Relaxed structures from a DFT study of As on N's site at the perfect screw dislocation in BN (F-43m)

They can include metastable forms and reference structures, such as a clean host or a free molecule. Learned potentials proposed many of the starting structures, and made any amorphous part.

The defect in the dipole's cell (AsB288N287), relaxed in r2SCAN:
576
Lattice="13.5706 -12.5353 1.2763 13.1723 12.5353 -1.2763 0 0 10.2107" pbc="T T T"
N 7.887 5.975 -0.603
B 9.384 6.472 -0.475
N 9.389 8.01 -0.452
N 10.88 3.878 -0.353
N 16.781 6.033 -0.356
B 18.26 6.564 -0.431
N 15.313 3.931 -0.274
B 12.354 4.414 -0.31
B 16.782 4.472 -0.326
N 12.349 5.978 -0.334
B 13.822 6.518 -0.309
N 13.816 8.083 -0.284
B 10.863 8.558 -0.338
B 15.286 8.622 -0.277
N 10.864 10.123 -0.255
N 13.867 1.821 -0.16
B 15.322 2.365 -0.194
N 15.27 10.189 -0.198
B 12.325 10.676 -0.17
B 9.504 0.191 0.007
B 25.166 0.23 -0.001
B 2.752 0.285 0.022
B 13.901 0.252 -0.026
N 11.042 -2.402 0.249
N 8.151 -0.387 0.243
B 7.049 0.386 0.244
N 2.715 1.852 0.167
B 4.163 2.397 0.25
N 4.162 3.949 0.339
B 19.911 -3.966 0.504
N 19.896 -2.435 0.459
B 8.083 -1.859 0.48
N 7.132 1.861 0.506
N 22.008 3.919 0.53
B 5.639 4.468 0.457
B 21.982 2.385 0.565
B 7.131 6.515 0.606
As 21.471 -0.358 0.715
B 6.574 -3.895 0.767
N 6.572 -2.333 0.815
B 21.438 -2.182 0.763
N 20.429 1.993 0.847
B 8.651 2.325 0.793
N 8.643 3.885 0.765
B 18.995 4.505 0.832
N 10.127 5.956 0.848
N 19.005 6.048 0.799
N 5.085 -4.412 0.866
N 17.523 3.963 0.939
B 10.133 4.4 0.867
B 11.606 6.491 0.922
B 16.038 6.547 0.944
N 11.603 8.053 0.95
B 17.516 2.402 1.035
N 13.101 3.903 0.998
B 14.57 4.443 0.993
N 14.565 6.008 0.967
N 16.033 8.111 0.967
B 13.073 8.595 1.005
B 3.555 -1.805 1.083
N 11.658 1.794 1.077
N 16.063 1.852 1.105
B 13.115 2.336 1.077
N 13.061 10.16 1.085
B 14.518 10.706 1.122
N 25.886 -0.289 1.245
B 16.076 0.281 1.242
N 10.286 -0.322 1.339
N 14.644 -0.265 1.289
N 3.503 -0.233 1.253
N 18.86 -0.226 1.258
B 11.711 0.221 1.261
B 0.571 0.258 1.294
B 4.926 0.324 1.332
B 23.104 0.329 1.302
B 14.691 -1.833 1.424
B 20.106 0.554 1.406
N 11.892 -10.726 1.471
B 13.338 -10.187 1.473
B 13.26 -3.938 1.546
N 13.242 -2.376 1.464
N 17.652 -2.347 1.536
B 10.295 -1.88 1.523
N 4.91 1.879 1.524
N 13.311 -8.623 1.555
B 14.775 -8.088 1.559
N 14.764 -6.528 1.585
B 11.8 -6.029 1.633
B 16.233 -5.996 1.608
N 11.793 -4.473 1.603
N 16.22 -4.437 1.584
B 17.688 -3.912 1.623
B 19.101 -1.813 1.554
N 22.856 1.844 1.616
B 10.332 -8.109 1.695
N 10.321 -6.555 1.711
N 8.835 -2.418 1.701
B 6.369 2.408 1.708
N 19.21 -6.52 1.756
B 8.827 -3.947 1.774
N 6.391 3.941 1.782
N 20.7 -4.474 1.874
B 21.242 4.478 1.902
B 7.325 -5.987 1.955
N 7.328 -4.436 1.96
B 7.888 4.431 1.953
N 7.888 5.984 1.95
B 22.215 -4.001 2.068
N 22.218 -2.481 2.122
N 19.734 4.02 2.075
B 9.382 6.485 2.08
B 18.259 6.569 2.128
N 9.384 8.032 2.105
B 4.336 -3.892 2.202
B 5.788 -1.792 2.25
N 9.427 1.774 2.227
B 19.726 2.505 2.16
N 10.88 3.88 2.2
B 12.355 4.415 2.243
B 16.782 4.476 2.23
N 12.349 5.98 2.219
N 16.781 6.036 2.199
B 13.822 6.519 2.244
B 10.857 8.573 2.215
N 4.319 -2.323 2.282
B 23.687 -1.884 2.294
N 18.25 1.902 2.314
B 10.895 2.311 2.28
N 15.313 3.933 2.28
N 13.816 8.084 2.27
B 15.286 8.623 2.276
N 10.851 10.135 2.298
N 13.866 1.822 2.395
B 15.321 2.367 2.363
N 15.269 10.19 2.355
B 12.31 10.679 2.384
N 1.313 -0.26 2.532
N 23.726 -0.31 2.492
N 5.698 -0.205 2.533
B 13.9 0.253 2.532
B 18.203 0.299 2.502
N 12.464 -0.293 2.579
N 16.792 -0.238 2.575
B 9.505 0.192 2.56
B 25.134 0.232 2.576
B 2.75 0.286 2.577
N 14.089 -10.707 2.709
B 15.538 -10.165 2.743
N 15.443 -2.354 2.745
B 12.494 -1.858 2.719
B 16.889 -1.809 2.735
N 2.715 1.854 2.721
B 11.127 -10.17 2.838
N 15.522 -8.602 2.826
N 14.007 -4.452 2.835
B 15.472 -3.916 2.827
N 11.043 -2.4 2.803
N 8.151 -0.386 2.796
B 7.049 0.387 2.796
B 4.164 2.399 2.803
N 11.096 -8.62 2.911
B 12.564 -8.099 2.866
B 16.988 -8.065 2.879
N 12.55 -6.542 2.888
N 16.984 -6.508 2.907
B 14.02 -6.011 2.862
B 11.049 -3.953 2.892
N 4.164 3.954 2.892
B 9.574 -6.022 3.036
B 18.463 -5.983 2.982
N 9.574 -4.478 3.009
N 18.456 -4.422 2.958
N 19.936 -2.33 2.988
B 8.083 -1.857 3.033
B 5.641 4.475 3.009
B 19.943 -3.898 3.055
B 20.424 0.434 3.121
N 7.132 1.863 3.059
B 21.997 2.387 3.097
N 22.016 3.932 3.081
N 8.081 -6.517 3.167
B 7.133 6.534 3.153
B 6.574 -3.892 3.322
B 21.461 -1.832 3.33
N 20.509 1.965 3.346
B 8.651 2.327 3.345
N 8.643 3.888 3.316
N 5.085 -4.41 3.421
N 6.572 -2.332 3.369
B 10.132 4.403 3.419
B 18.998 4.51 3.39
N 10.126 5.963 3.399
N 19.004 6.054 3.364
N 21.553 -0.383 3.536
N 17.522 3.968 3.497
B 14.57 4.444 3.547
N 14.565 6.009 3.52
B 11.605 6.495 3.473
B 16.038 6.547 3.498
N 11.601 8.058 3.501
N 16.033 8.111 3.52
B 3.554 -1.805 3.637
N 11.658 1.794 3.63
B 13.116 2.336 3.631
B 17.522 2.406 3.58
N 13.101 3.903 3.55
B 13.071 8.596 3.556
N 13.057 10.162 3.637
N 16.064 1.856 3.663
B 14.515 10.706 3.674
N 25.866 -0.288 3.807
N 3.502 -0.233 3.806
N 19.034 -0.195 3.779
B 11.712 0.222 3.816
B 22.855 0.202 3.845
B 16.078 0.284 3.805
N 10.286 -0.321 3.893
N 14.646 -0.263 3.853
B 0.559 0.258 3.851
B 4.926 0.324 3.885
N 11.881 -10.724 4.031
B 13.333 -10.187 4.03
N 13.244 -2.375 4.019
B 14.694 -1.831 3.98
N 13.31 -8.622 4.109
B 14.776 -8.086 4.113
N 14.767 -6.524 4.138
N 16.23 -4.426 4.136
B 13.262 -3.936 4.1
N 17.677 -2.323 4.084
B 10.296 -1.879 4.077
B 19.134 -1.744 4.067
N 4.91 1.88 4.077
B 10.332 -8.102 4.25
B 11.802 -6.027 4.187
B 16.239 -5.988 4.161
N 11.795 -4.471 4.157
B 17.706 -3.891 4.173
N 22.799 1.793 4.173
N 10.324 -6.55 4.265
N 19.215 -6.508 4.307
B 8.827 -3.945 4.329
N 8.835 -2.416 4.255
B 6.369 2.409 4.26
N 6.391 3.944 4.333
N 20.705 -4.443 4.421
B 21.248 4.46 4.447
B 7.324 -5.982 4.514
N 7.328 -4.432 4.516
B 7.888 4.434 4.503
N 7.888 5.99 4.499
B 22.202 -3.95 4.607
N 19.753 3.969 4.615
B 9.379 6.493 4.626
N 9.381 8.046 4.649
N 22.213 -2.414 4.681
B 19.758 2.414 4.66
B 18.261 6.567 4.682
B 4.336 -3.891 4.756
N 4.319 -2.322 4.835
B 5.788 -1.791 4.803
N 9.427 1.774 4.778
N 18.279 1.886 4.849
B 10.895 2.311 4.831
N 10.88 3.879 4.75
N 15.313 3.934 4.834
B 12.355 4.415 4.794
B 16.783 4.475 4.781
N 12.349 5.98 4.77
N 16.781 6.036 4.754
B 13.822 6.519 4.796
N 13.816 8.083 4.821
B 10.857 8.575 4.765
B 15.286 8.623 4.828
B 23.668 -1.875 4.857
N 13.868 1.823 4.949
B 15.324 2.368 4.914
N 10.853 10.135 4.855
N 15.269 10.189 4.906
B 12.309 10.678 4.935
B 18.3 0.331 4.994
N 1.308 -0.261 5.084
N 12.466 -0.292 5.135
N 23.662 -0.315 5.052
N 5.699 -0.205 5.085
N 16.858 -0.231 5.114
B 9.504 0.192 5.113
B 25.092 0.229 5.121
B 2.748 0.286 5.129
B 13.904 0.253 5.087
N 14.084 -10.708 5.263
B 15.536 -10.165 5.297
N 15.458 -2.346 5.297
B 12.496 -1.857 5.272
B 16.915 -1.798 5.28
N 8.151 -0.386 5.349
B 7.049 0.387 5.348
N 2.714 1.853 5.273
B 11.097 -10.211 5.385
N 15.522 -8.601 5.378
B 12.557 -8.109 5.418
B 16.989 -8.063 5.432
N 12.547 -6.547 5.441
B 14.021 -6.011 5.414
N 14.011 -4.45 5.387
B 11.049 -3.954 5.445
B 15.481 -3.911 5.378
N 11.044 -2.4 5.357
B 4.163 2.398 5.355
N 4.163 3.952 5.444
N 11.081 -8.64 5.463
N 16.987 -6.505 5.46
B 18.466 -5.978 5.533
N 18.462 -4.417 5.511
B 9.573 -6.025 5.589
N 9.573 -4.48 5.562
B 19.949 -3.893 5.609
N 19.957 -2.336 5.568
B 8.083 -1.858 5.587
N 7.131 1.863 5.61
B 22.02 2.335 5.597
N 22.01 3.901 5.629
B 5.641 4.473 5.561
N 8.08 -6.525 5.721
B 7.134 6.527 5.706
B 6.573 -3.892 5.877
N 6.571 -2.332 5.923
B 21.447 -1.858 5.899
N 20.504 1.87 5.879
B 8.65 2.326 5.896
N 8.643 3.886 5.867
B 19.008 4.481 5.929
N 10.128 5.956 5.944
N 19.009 6.036 5.911
N 5.085 -4.41 5.977
N 17.529 3.956 6.045
B 10.132 4.4 5.967
B 11.606 6.492 6.023
B 16.038 6.546 6.05
B 20.407 0.4 6.116
B 17.534 2.397 6.122
N 13.1 3.904 6.103
B 14.57 4.444 6.099
N 14.564 6.008 6.072
N 11.604 8.053 6.05
N 16.032 8.111 6.073
B 13.074 8.594 6.107
B 3.555 -1.805 6.188
N 21.515 -0.38 6.202
N 11.657 1.794 6.182
N 16.077 1.852 6.211
B 13.116 2.337 6.183
N 13.063 10.16 6.186
B 14.519 10.705 6.223
B 16.109 0.286 6.345
N 10.286 -0.322 6.445
N 14.664 -0.262 6.399
N 25.853 -0.289 6.353
N 3.504 -0.234 6.357
N 19.062 -0.206 6.374
B 11.711 0.221 6.368
B 22.88 0.201 6.385
B 0.554 0.257 6.397
B 4.926 0.323 6.436
B 14.703 -1.829 6.53
N 11.867 -10.733 6.582
B 13.325 -10.192 6.579
N 13.248 -2.374 6.57
N 17.69 -2.325 6.643
B 10.295 -1.88 6.629
B 19.148 -1.781 6.648
N 4.91 1.877 6.628
N 13.305 -8.627 6.661
B 14.774 -8.088 6.665
N 14.766 -6.526 6.691
B 11.8 -6.032 6.739
B 16.24 -5.99 6.713
N 11.795 -4.474 6.709
N 16.233 -4.427 6.688
B 13.264 -3.936 6.652
B 17.71 -3.895 6.726
N 22.806 1.781 6.712
B 10.327 -8.119 6.799
N 10.32 -6.56 6.817
N 8.834 -2.419 6.808
B 6.368 2.406 6.811
N 19.215 -6.511 6.859
B 8.826 -3.948 6.882
N 6.39 3.939 6.885
N 20.709 -4.453 6.977
B 21.255 4.44 6.992
B 7.326 -5.993 7.064
N 7.328 -4.438 7.068
B 7.887 4.427 7.055
N 7.888 5.976 7.05
B 22.206 -3.969 7.159
N 22.219 -2.424 7.245
B 19.739 2.409 7.228
N 19.758 3.946 7.162
B 9.384 6.472 7.172
B 18.262 6.56 7.229
N 9.391 8.009 7.19
B 4.336 -3.892 7.309
N 9.426 1.773 7.331
N 10.879 3.879 7.303
B 12.354 4.415 7.347
B 16.784 4.47 7.331
N 12.348 5.979 7.322
N 16.782 6.031 7.304
B 13.822 6.518 7.348
B 10.865 8.559 7.314
N 4.319 -2.323 7.387
B 23.68 -1.888 7.41
B 5.788 -1.792 7.355
N 18.28 1.877 7.41
B 10.895 2.311 7.383
N 15.314 3.931 7.384
N 13.816 8.083 7.374
B 15.286 8.622 7.38
N 10.865 10.123 7.402
N 13.869 1.822 7.498
B 15.326 2.366 7.464
N 15.27 10.189 7.458
B 12.326 10.674 7.483
N 1.314 -0.261 7.629
N 23.665 -0.318 7.604
N 5.699 -0.206 7.637
B 13.906 0.252 7.634
B 18.288 0.325 7.578
N 12.466 -0.293 7.682
N 16.864 -0.235 7.67
B 9.504 0.191 7.665
B 25.11 0.229 7.667
B 2.751 0.285 7.678
N 14.082 -10.71 7.812
B 15.535 -10.167 7.847
N 15.46 -2.348 7.849
B 12.496 -1.858 7.822
B 16.918 -1.806 7.837
N 2.714 1.851 7.823
B 11.102 -10.215 7.933
N 15.52 -8.604 7.93
N 14.01 -4.452 7.939
B 15.479 -3.914 7.93
N 11.043 -2.402 7.908
N 8.151 -0.388 7.901
B 7.049 0.386 7.9
B 4.163 2.396 7.907
N 11.08 -8.646 8.015
B 12.555 -8.112 7.97
B 16.988 -8.067 7.984
N 12.546 -6.55 7.993
N 16.984 -6.509 8.012
B 14.019 -6.014 7.966
B 11.048 -3.956 7.996
N 4.161 3.947 7.996
B 9.572 -6.033 8.14
B 18.464 -5.987 8.086
N 9.572 -4.485 8.114
N 18.461 -4.425 8.066
N 19.965 -2.35 8.136
B 8.082 -1.859 8.139
B 22.037 2.325 8.146
B 5.638 4.466 8.113
B 19.951 -3.919 8.167
N 7.131 1.861 8.163
N 22.012 3.89 8.182
N 8.081 -6.538 8.27
B 7.13 6.506 8.258
B 6.573 -3.896 8.427
N 20.521 1.84 8.426
B 8.65 2.325 8.45
N 8.642 3.883 8.421
N 5.086 -4.414 8.526
N 6.571 -2.334 8.474
B 21.471 -1.931 8.476
B 10.132 4.398 8.522
B 19.003 4.483 8.48
N 10.128 5.953 8.501
N 19.008 6.034 8.457
N 17.526 3.954 8.595
N 14.564 6.007 8.624
B 11.606 6.489 8.578
B 16.038 6.545 8.601
N 11.604 8.05 8.605
N 16.033 8.11 8.624
B 3.556 -1.805 8.74
B 20.4 0.407 8.734
N 11.658 1.794 8.734
B 13.116 2.336 8.734
B 17.523 2.396 8.684
N 13.101 3.903 8.655
B 14.57 4.443 8.65
B 13.074 8.593 8.661
N 13.065 10.159 8.74
N 16.069 1.851 8.76
B 14.521 10.705 8.777
N 21.568 -0.408 8.933
N 14.651 -0.264 8.943
N 25.885 -0.29 8.891
N 3.504 -0.234 8.909
B 11.711 0.221 8.918
B 22.976 0.214 8.932
B 0.572 0.256 8.942
B 16.09 0.28 8.898
N 10.286 -0.322 8.997
N 19.076 -0.218 8.954
B 4.926 0.323 8.989
N 11.874 -10.736 9.131
B 13.33 -10.193 9.13
N 13.244 -2.376 9.121
B 14.696 -1.832 9.079
N 13.305 -8.628 9.213
B 14.773 -8.09 9.217
N 14.763 -6.529 9.242
N 16.226 -4.433 9.24
B 13.261 -3.938 9.203
N 17.681 -2.335 9.197
B 10.294 -1.881 9.181
B 19.145 -1.821 9.229
N 4.91 1.877 9.181
B 11.799 -6.034 9.291
B 16.235 -5.996 9.265
N 11.793 -4.476 9.261
B 17.699 -3.91 9.279
N 22.832 1.77 9.251
B 10.328 -8.122 9.352
N 10.319 -6.563 9.369
N 19.209 -6.524 9.412
B 8.826 -3.95 9.432
N 8.834 -2.42 9.359
B 6.368 2.405 9.365
N 6.389 3.938 9.44
N 20.701 -4.487 9.527
B 21.248 4.447 9.544
B 7.326 -5.996 9.612
N 7.328 -4.441 9.618
B 7.887 4.426 9.611
B 22.222 -4.038 9.695
N 19.748 3.963 9.706
N 22.234 -2.539 9.756
B 19.702 2.439 9.836
B 4.336 -3.893 9.859
N 4.319 -2.323 9.939
B 5.788 -1.792 9.907
N 9.427 1.773 9.884
B 10.895 2.31 9.937
B 23.716 -1.914 9.958
N 18.257 1.878 9.963
N 23.771 -0.315 10.121
N 1.317 -0.261 10.184
N 12.464 -0.293 10.235
N 5.698 -0.206 10.19
N 16.815 -0.239 10.202
B 18.241 0.301 10.155
N 14.089 -10.71 10.363
B 15.537 -10.167 10.399
N 15.446 -2.354 10.399
B 12.494 -1.859 10.375
B 16.894 -1.812 10.387
B 11.114 -10.21 10.488
N 15.52 -8.606 10.482
B 12.557 -8.111 10.523
B 16.985 -8.071 10.536
N 12.545 -6.55 10.545
B 14.017 -6.015 10.519
N 14.007 -4.454 10.491
B 11.047 -3.956 10.548
B 15.472 -3.918 10.483
N 11.082 -8.644 10.569
N 16.977 -6.518 10.565
B 18.452 -6.003 10.639
N 18.438 -4.456 10.617
B 9.572 -6.03 10.691
N 9.572 -4.483 10.666
N 8.08 -6.535 10.821
